Computed values

triclinic C3H5N9 (space group P-1), pressure: 4.5 GPa
functional: r2SCAN+D3(BJ)-ATM
electron effective mass m*: 1.70 m_e

trigonal magnesium cadmium zinc sulfide (Mg2CdZnS4) (space group P3m1), +1.2% isotropic strain within the (0001) plane
functional: TASK
electron effective mass m*: 0.32 m_e

trigonal Sr3Al3Ge2TaO14 (space group P321)
functional: SCAN
electron effective mass m*: 0.47 m_e

C8H12O4 (space group P-1), at 8 GPa
functional: r2SCAN+D3(BJ)
electron effective mass m*: 2.61 m_e

rhombohedral CsRbBr2Cl4 (space group R-3m)
functional: r2SCAN+rVV10
electron effective mass m*: 1.06 m_e

ZrSn2S3Se3 (space group R3)
functional: r2SCAN+rVV10
electron effective mass m*: 0.54 m_e

AgAl2AsSe2 (space group I-4m2)
functional: HSE06
electron effective mass m*: 0.19 m_e

orthorhombic barium cadmium oxide (Ba3CdO4) (space group Cmmm), at the lattice parameters of Ba3SrO4
functional: LDA
electron effective mass m*: 0.30 m_e

trigonal Na2Nb2Se3S (space group P3m1)
functional: r2SCAN
electron effective mass m*: 0.58 m_e

tetragonal sodium hexafluorotantalate (NaTaF6) (space group P4_2/mcm)
functional: PBEsol
remark: doubtful
electron effective mass m*: 6.36 m_e

cubic helium (He) (space group Fm-3m), pressure: 4.5 GPa
functional: rVV10
electron effective mass m*: 0.85 m_e

monoclinic indium disilicate (In2Si2O7) (space group P2_1/m), at the lattice parameters of Y2Si2O7
functional: PBEsol
electron effective mass m*: 0.31 m_e